Simulation summary

| compound | case | method | magnitude of the imaginary frequency [cm-1] | total Hirshfeld charge on the first reactant's atoms [e] |
|---|---|---|---|---|
| the transition state of the gas-phase ligand exchange TaBr5 + BCl3 → TaBr4Cl + BBrCl2 | singlet path, step 1 of 2 | ωB97X-D3(BJ) | 106 | -0.01 |